HfO₂ (hafnium oxide) [Pca2₁, orthorhombic], complex formed by titanium replacing hafnium and fluorine replacing oxygen, charge -1, spin 1, on the O site with 3 Hf at a mean 2.10 Å, about C1 symmetry, nucleus: Hf with 7 O at 2.06 to 2.23 Å, 3.32 Å from the atom with the most spin by DD-PBE0 on HSE06 geometries (remark: hardly checked against measurements for such a metal; the electron may be partly the host's own; the isotropic part lacks core polarization) → isotropic ¹⁷⁷Hf hyperfine coupling a 3.56 MHz, axial ¹⁷⁷Hf hyperfine coupling b (A∥ = a + 2b) -0.15 MHz